Computed values

crystal; space group; method; result
K4Tb3TmSe8; R-3m; r²SCAN+rVV10; "dNN(Tm–Se) 2.85 Å; dNN(Tb–Se) 2.88 Å; dNN(K–Se) 3.26 Å"
InPtMg3; C2/m, No. 12; DFT-r2SCAN; "dNN(Mg–Pt) 2.64 Å; dNN(Pt–In) 2.74 Å"
Y3SeO7; C222_1, No. 20; DFT-r2SCAN; "dNN(Se–O) 1.80 Å; dNN(Y–O) 2.20 Å"
IrRh3Nb12; Pmmm, No. 47; DFT-r2SCAN; "smallest niobium–niobium separation d_min 2.57 Å; dNN(Nb–Ir) 2.87 Å; dNN(Nb–Rh) 2.87 Å"
CuNi2Mn; I-4m2, No. 119; DFT-r2SCAN; "dNN(Mn–Ni) 2.50 Å; dNN(Ni–Cu) 2.50 Å"
Cu2Co2Ca3P4; P-3m1, No. 164; DFT-r2SCAN; "dNN(Co–P) 2.17 Å; dNN(Cu–P) 2.24 Å; dNN(Ca–P) 2.91 Å"
Au2Pd5V; Pbam, No. 55; DFT-r2SCAN; "dNN(V–Pd) 2.71 Å; dNN(Pd–Au) 2.74 Å"
CuRhY; P-6m2, No. 187; DFT-r2SCAN; "dNN(Rh–Cu) 2.44 Å; dNN(Y–Rh) 3.03 Å"
Ti3HfN; Pmn2_1, No. 31; DFT-r2SCAN; "dNN(Ti–N) 2.07 Å; dNN(Hf–N) 2.20 Å"
CoTb6Te2; Pmc2_1, No. 26; r²SCAN+rVV10; "dNN(Tb–Co) 2.70 Å; dNN(Tb–Te) 3.18 Å"
AlLiSbS4; Imma, No. 74; DFT-r2SCAN; "dNN(Li–S) 2.40 Å; dNN(Al–S) 2.43 Å; dNN(Sb–S) 2.62 Å"
Sn2AuS; R-3m, No. 166; DFT-r2SCAN; "dNN(Au–Sn) 2.84 Å; dNN(Sn–S) 2.86 Å"